DFT results

Task: estimate the DFT (r2SCAN) result for ZrWTc2 (#225).
Answer: root-mean-square band velocity at EF 6.33 10⁵ m/s, plasma energy along the a direction 4.18 eV, ωp,b 4.18 eV and plasma frequency ωp along c 4.18 eV

Task: estimate the DFT (r2SCAN) result for MgP2O6 (#15).
Answer: K0 87 GPa

Task: estimate the DFT (r2SCAN) result for Sc2(SO4)3 (#167).
Answer: formation enthalpy -2.2 eV per atom
In experiments on Sc2(SO4)3 (R-3), the formation enthalpy is -881 kcal/mol (298 K, solution calorimetry).

Task: estimate the HSE06+D3 result for (CH3NH3)2HgBr4 (#64).
Answer: mean atomic volume 15 Å3/atom

Q: What does r²SCAN with the coupling to phonons give for Ni5Al6 (Immm)?
A: The linear specific heat coefficient γel (r2SCAN, incl. any SOC correction) is 13.31 mJ/(mol K²).

Q: What does r²SCAN+rVV10 with the gap of HSE06, with independent particles give for Si2BAs (I-42d)?
A: The Im(ñ) of the film at 193 nm is 3.27 and the index of refraction of the film at 193 nm is 2.02.

Task: estimate the DFT (r2SCAN) result for V6AlGe (#123).
Answer: maximum magnetic moment on an individual atom 1.69 Bohr magnetons, net magnetization 0.00 T and magnitude of the spin polarization at the Fermi level 0.00 %

Task: estimate the DFT (r2SCAN) result for a (10-10)-oriented ZrAgZn surface (#194).
Answer: surface formation energy 1.8 J/m2